According to HSE06 hybrid DFT, beryllium incorporated on the aluminum sublattice adjacent to zinc incorporated on the aluminum sublattice in aluminium nitride (charge +1, spin 3/2, about Cs symmetry, nucleus: N with 3 Al at 1.89 Å, with the most spin) (remark: a lower, rearranged state exists; a state with opposed spins is lower; the ground state is unsure) has a ¹⁴N isotropic hyperfine coupling constant of 7.50 MHz, a ¹⁴N anisotropic hyperfine constant b (A∥ = a + 2b) of 11.9 MHz, a ¹⁴N nuclear quadrupole coupling constant of 5.73 MHz, an electric field gradient asymmetry parameter of 0.01, a ∫(ρ↑ − ρ↓) dV over the atom's Voronoi cell of 0.776 electrons and a l = 0 projected spin population in the atom's PAW sphere of 0.018 electrons.